Calculated properties

formula & space group & theory & magnetic polarization J [T] \\
\hline
Cl8 Cr1 Ge2 Rb1 & P-3 & r²SCAN+U+rVV10 & 0.11 \\